r2SCAN+rVV10 shifted to the HSE06 gap gives orthorhombic RbLiPaS3 in Cmcm, orthorhombic a n (E ∥ a, λ = 589 nm) of 2.28, a n (E ∥ b, λ = 589 nm) of 2.07 and an index of refraction along c at a wavelength of 589 nm of 2.21.

r2SCAN+rVV10 shifted to the HSE06 gap gives triclinic Bi2ZnF12 in P-1, triclinic a RI at 589 nm (30° from the c axis) of 1.66, an index of refraction at 12° to the b-axis for a wavelength of 589 nm of 1.67 and a refractive index for 589 nm light polarised at an angle of 42° to the a-axis of 1.68.

r2SCAN shifted to the HSE06 gap predicts that SrRhIrP2 in P3221 has an ordinary refractive index at 589 nm of 4.15 and an index of refraction along c at a wavelength of 589 nm of 3.00.

r2SCAN+U shifted to the HSE06 gap gives monoclinic MgCoP4O12 in C2/c, monoclinic a refractive index at 589 nm nearly normal to the bc plane of 1.61, a n (E ∥ b, λ = 589 nm) of 1.62 and a RI at 589 nm (9° from the c axis) of 1.64.

r2SCAN+rVV10 shifted to the HSE06 gap gives orthorhombic LiCeBiS4 in Imma, orthorhombic a n (E ∥ a, λ = 589 nm) of 2.95, a n (E ∥ b, λ = 589 nm) of 3.09 and an index of refraction along c at a wavelength of 589 nm of 3.16.

r2SCAN+rVV10 shifted to the HSE06 gap predicts that monoclinic Ba2LaPaAs4 in P2/m, monoclinic has a refractive index for 589 nm light polarised at an angle of 12° to the a-axis of 3.23, a RI at 589 nm (31° from the c axis) of 3.26 and a n (E ∥ b, λ = 589 nm) of 3.54.

r2SCAN shifted to the HSE06 gap predicts that Ce4N2Se3 in Pnma has a n (E ∥ a, λ = 589 nm) of 2.83, a n (E ∥ b, λ = 589 nm) of 2.88 and an index of refraction along c at a wavelength of 589 nm of 2.79.

r2SCAN+rVV10 shifted to the HSE06 gap gives hexagonal RbKSe2 in P-62m, hexagonal an ordinary refractive index at 589 nm of 1.83 and an index of refraction along c at a wavelength of 589 nm of 2.29.

r2SCAN+rVV10 shifted to the HSE06 gap predicts that NaAg2Br2Cl in Cmc21 has a n (E ∥ a, λ = 589 nm) of 1.82, a n (E ∥ b, λ = 589 nm) of 1.85 and an index of refraction along c at a wavelength of 589 nm of 1.85.

r2SCAN+rVV10 shifted to the HSE06 gap predicts that monoclinic molybdenum trioxide in Pc, monoclinic has a refractive index along a* (λ = 589 nm) of 2.36, an index of refraction along c at a wavelength of 589 nm of 2.57 and a n (E ∥ b, λ = 589 nm) of 2.72. As measured, MoO3 (Pnma) has a refractive index of 2.3.

r2SCAN shifted to the HSE06 gap gives KEuW2O8 in C2/c a RI at 589 nm (27° from the c axis) of 1.98, a refractive index for 589 nm light polarised at an angle of 22° to the a-axis of 2.00 and an index of refraction at 16° to the b-axis for a wavelength of 589 nm of 2.03.

r2SCAN shifted to the HSE06 gap predicts that triclinic GaPO2S2 in P1, triclinic has a refractive index for 589 nm light polarised at an angle of 5° to the a-axis of 1.81, an index of refraction at 28° to the b-axis for a wavelength of 589 nm of 2.02 and a RI at 589 nm (47° from the c axis) of 2.13.

r2SCAN+rVV10 shifted to the HSE06 gap predicts that monoclinic TcICl3 in Cc, monoclinic has an index of refraction at 56° to the b-axis for a wavelength of 589 nm of 2.81, an index of refraction at 40° to the b-axis for a wavelength of 589 nm of 2.90 and a refractive index for 589 nm light polarised at an angle of 18° to the a-axis of 3.33.

r2SCAN+rVV10 shifted to the HSE06 gap predicts that monoclinic K3AlTe3 in P21/c, monoclinic has a n (E ∥ b, λ = 589 nm) of 2.25, a refractive index for 589 nm light polarised at an angle of 53° to the a-axis of 2.25 and a RI at 589 nm (16° from the c axis) of 2.30.

r2SCAN shifted to the HSE06 gap predicts that orthorhombic cadmium titanate in Pnma, orthorhombic has a n (E ∥ a, λ = 589 nm) of 2.48, a n (E ∥ b, λ = 589 nm) of 2.46 and an index of refraction along c at a wavelength of 589 nm of 2.47.

r2SCAN+rVV10 shifted to the HSE06 gap gives trigonal RbTlBiBr6 in P312, trigonal an ordinary refractive index at 589 nm of 2.29 and an index of refraction along c at a wavelength of 589 nm of 2.23.

r2SCAN shifted to the HSE06 gap gives orthorhombic Sr2ZnHfS5 in Cmc21, orthorhombic a n (E ∥ a, λ = 589 nm) of 2.68, a n (E ∥ b, λ = 589 nm) of 2.57 and an index of refraction along c at a wavelength of 589 nm of 2.49.

r2SCAN shifted to the HSE06 gap+SOC gives orthorhombic Cs4Mg2PbSn in Amm2, orthorhombic a n (E ∥ a, λ = 589 nm) of 2.85, a n (E ∥ b, λ = 589 nm) of 2.44 and an index of refraction along c at a wavelength of 589 nm of 2.82.

r2SCAN+rVV10 shifted to the HSE06 gap predicts that orthorhombic KAl2(PO4)2(OH)·4H2O in Pba2, orthorhombic has a n (E ∥ a, λ = 589 nm) of 1.56, a n (E ∥ b, λ = 589 nm) of 1.56 and an index of refraction along c at a wavelength of 589 nm of 1.55. Measurements on it find a refractive index of 1.531 (minyulite, at 589 nm, least principal value) and a refractive index of 1.538 (minyulite, at 589 nm, greatest principal value).

r2SCAN+U shifted to the HSE06 gap gives monoclinic Ca3Mn3(AsO4)4 in P21/c, monoclinic a refractive index for 589 nm light polarised at an angle of 15° to the a-axis of 1.74, a n (E ∥ b, λ = 589 nm) of 1.76 and a RI at 589 nm (12° from the c axis) of 1.77.

r2SCAN+rVV10 shifted to the HSE06 gap gives Cd2TeSe in R3m an ordinary refractive index at 589 nm of 2.76 and an index of refraction along c at a wavelength of 589 nm of 2.81.

r2SCAN+rVV10 shifted to the HSE06 gap gives YBi3O4Cl4 in Pmm2 a n (E ∥ a, λ = 589 nm) of 2.35, a n (E ∥ b, λ = 589 nm) of 2.36 and an index of refraction along c at a wavelength of 589 nm of 2.22.

r2SCAN+U shifted to the HSE06 gap predicts that orthorhombic BaMoF5 in P212121, orthorhombic has a n (E ∥ a, λ = 589 nm) of 1.64, a n (E ∥ b, λ = 589 nm) of 1.66 and an index of refraction along c at a wavelength of 589 nm of 1.66.

r2SCAN shifted to the HSE06 gap gives Sr6HoSc(BO3)6 in R-3 an ordinary refractive index at 589 nm of 1.73 and an index of refraction along c at a wavelength of 589 nm of 1.74.

r2SCAN+rVV10 shifted to the HSE06 gap predicts that InSbBr6 in C2 has a refractive index at 589 nm approximately along c* of 2.30, a refractive index for 589 nm light polarised at an angle of 5° to the a-axis of 2.35 and a n (E ∥ b, λ = 589 nm) of 2.36.

r2SCAN+rVV10 shifted to the HSE06 gap predicts that monoclinic LaCuSe2 in P21/c, monoclinic has a n (E ∥ b, λ = 589 nm) of 3.45, a refractive index at 589 nm nearly normal to the bc plane of 3.52 and a RI at 589 nm (8° from the c axis) of 3.53.

r2SCAN+rVV10 shifted to the HSE06 gap gives monoclinic Na2Zn3(SeO3)4·2H2O in C2/c, monoclinic a refractive index for 589 nm light polarised at an angle of 4° to the a-axis of 1.73, a refractive index at 589 nm approximately along c* of 1.77 and a n (E ∥ b, λ = 589 nm) of 1.82.

r2SCAN+rVV10 shifted to the HSE06 gap predicts that monoclinic LiCrP2Se6 in C2, monoclinic has a RI (λ = 589 nm, ⊥ ab plane) of 2.71, a n (E ∥ a, λ = 589 nm) of 3.27 and a n (E ∥ b, λ = 589 nm) of 3.28.

r2SCAN+U shifted to the HSE06 gap predicts that monoclinic CsCrP2O7 in P21/c, monoclinic has a RI at 589 nm (34° from the c axis) of 1.68, a refractive index for 589 nm light polarised at an angle of 49° to the a-axis of 1.70 and a n (E ∥ b, λ = 589 nm) of 1.71.

r2SCAN+U+rVV10 shifted to the HSE06 gap gives KHgCoCl5 in C2/c a refractive index along a* (λ = 589 nm) of 1.84, a n (E ∥ b, λ = 589 nm) of 1.88 and an index of refraction along c at a wavelength of 589 nm of 1.93.

r2SCAN+rVV10 shifted to the HSE06 gap predicts that Bi2ZnO4 in C2/m has a RI at 589 nm (40° from the c axis) of 2.34, a refractive index for 589 nm light polarised at an angle of 18° to the a-axis of 2.40 and a n (E ∥ b, λ = 589 nm) of 2.52.

r2SCAN shifted to the HSE06 gap predicts that orthorhombic La3PuO7 in Cmcm, orthorhombic has a n (E ∥ a, λ = 589 nm) of 2.10, a n (E ∥ b, λ = 589 nm) of 2.08 and an index of refraction along c at a wavelength of 589 nm of 2.06.